First-principles data

- rhombohedral BaLaNO (#160), Sr-for-La substitution, 1 in 7: PBEsol lattice constant a 3.774 Å, lattice constant c 18.79 Å, mean distance from the doped site to its 6 nearest neighbours 2.691 Å, change in volume per atom -0.337 %
- tetragonal TaPd (#129): r2SCAN lattice constant a 3.287 Å, lattice constant c 6.066 Å, density 14.56 g/cm³, mean distance to the nearest neighbour 2.695 Å, shortest distance between two atoms 2.695 Å